Simulation summary

We ran r²SCAN on Sb substituting for Si at the Σ5 (310)[001] symmetric tilt grain boundary in fluorite CoSi2 (substituting for Si 1.9 Å from the boundary plane, one solute atom per 0.89 nm²) (remark: not checked against measurements) and found that its energy of the segregated solute minus that of the solute on a substitutional site in bulk CoSi2 is -0.52 eV.